First-principles data

Calculations on SnRuS (space group P21/c) with r²SCAN yield a bulk modulus K of 123 GPa.